Simulation summary

Q: What does r2SCAN+SOC give for TiNb2 (Cmcm) (+2% biaxial strain in the (100) plane)?
A: The mean density of states in a window of roughly ±0.2 eV centred on E_F is 1.484 states/eV per atom.

Q: What does mTASK give for VNi6Si (P4/mmm, #123) (+1.6% [100] uniaxial strain)?
A: The mean density of states in a window of roughly ±0.2 eV centred on E_F is 0.646 states/eV per atom.